Calculated properties

According to r2SCAN meta-GGA, La$_{2}$Ag$_{3}$In$_{5}$ (#36) has a heat of formation of -0.44 eV per atom.